| Compound | System | Theory | Remark | Result |
|---|---|---|---|---|
| gaseous CHF2I | name: difluoroiodomethane | B2GP-PLYP-D3(BJ)//ωB97X-D3(BJ) | not checked against measurements; an electronic state is unsure | anion vertical detachment energy (anion consists of loosely bound fragments) 3.36 eV |
| P21/c ZrO2 with 6.25% of the cations replaced by Ba, charge-balanced by O vacancies at 3.12% site concentration | Zr30Ba2O62 SQS supercell, one configuration, matched to the polar phase's (001) plane at +2% biaxial strain, own lowest-energy orientation | r2SCAN+rVV10 | - | effective number of nearest neighbors of Ba 5.7; mean interatomic distance from Ba to its bonded neighbors 2.551 Å; effective number of nearest neighbors of Zr 6.4; mean interatomic distance from Zr to its bonded neighbors 2.132 Å; effective number of nearest neighbors of O 3.2; mean interatomic distance from O to its bonded neighbors 2.136 Å |